First-principles data

[r²SCAN] Ga4ZnCoLu (Pmm2, no. 25): net magnetization = 0.00 μB per atom